Computed values

HSE06 gives monoclinic LaLu$_{2}$Y$_{3}$Bi$_{6}$ [No. 12] a calculated band gap of 0.00 eV.
GW (G0W0@PBEsol) predicts that 3R-CuInO$_{2}$ (ε = +1% along [0001], all other strain components zero) has a calculated band gap of 1.34 eV.
HISS gives orthorhombic SnGe$_{4}$Si [No. 44] (under 3 GPa) a calculated band gap of 0.93 eV.
PBEsol gives orthorhombic ScTaB$_{4}$ [No. 71] a calculated band gap of 0.00 eV.
DSH gives tetragonal BaMgW$_{2}$O$_{8}$ [No. 119] a calculated band gap of 7.45 eV.
HSE06+D3(BJ) predicts that rhombohedral MoSTe [No. 160] (-1% (0001) biaxial strain) has a calculated band gap of 0.96 eV.
HSE06 predicts that Ba2Sr2InGa3Al4 [I4mm] (+1.5% shear strain between [110] and [001]) has a calculated band gap of 0.00 eV.
r²SCAN gives ZrRuZn2 [P4/mmm] (on the lattice of ZrRuAu2) a calculated band gap of 0.00 eV.
DD-RSH-CAM gives CuAgAl2C2O2Cl8 [P1] (+1.5% uniaxial strain along [010]) a calculated band gap of 8.39 eV.
sX-LDA gives rhombohedral BSiPN$_{4}$ [No. 146] (+3% (10$\bar{1}$0) biaxial strain) a calculated band gap of 5.03 eV.
HSE06 gives Cd2ThS4 [Cmmm] a calculated band gap of 1.06 eV.
r²SCAN gives orthorhombic InGa$_{2}$P$_{3}$ [No. 21] a calculated band gap of 1.58 eV.
HSE06 gives Mg2LuAs2 [P-3m1] (on the lattice of Mg2LaAs2) a calculated band gap of 0.00 eV.
r2SCAN+rVV10 predicts that cubic MgNi$_{3}$S$_{4}$ [No. 215] has a calculated band gap of 0.00 eV.
HSE12s gives cubic Cs$_{2}$PtF$_{6}$ [No. 225] a calculated band gap of 5.61 eV.
PBE0-1/3 predicts that BAl2N3 [Cc] (+2% biaxial strain in the (100) plane, other dimensions held) has a calculated band gap of 5.53 eV.
WC gives NaLi3Sr2S4 [Cm] a calculated band gap of 3.21 eV.
HISS gives Ti2PtS3Se3 [P3m1] a calculated band gap of 0.66 eV.
PBEsol+SOC gives Ti2CuAl3 [R-3m] (+2.25% biaxial strain in the (11-20) plane, other dimensions held) a calculated band gap of 0.00 eV.
DD-RSH-CAM gives orthorhombic SrHN [No. 63] a calculated band gap of 3.34 eV.
AM05 gives tetragonal AgLaZnIn$_{2}$ [No. 107] a calculated band gap of 0.00 eV.
HSE06 predicts that tetragonal TiAgAl$_{2}$ [No. 99] has a calculated band gap of 0.00 eV.
LAK predicts that trigonal Cd$_{3}$ZnS$_{2}$Te$_{2}$ [No. 156] (under 6 GPa) has a calculated band gap of 0.85 eV.
PBEsol gives orthorhombic CaAg$_{4}$P$_{2}$ [No. 65] (ε$_{biax}$ = +1.6% in the (001) plane, all other strains zero) a calculated band gap of 0.00 eV.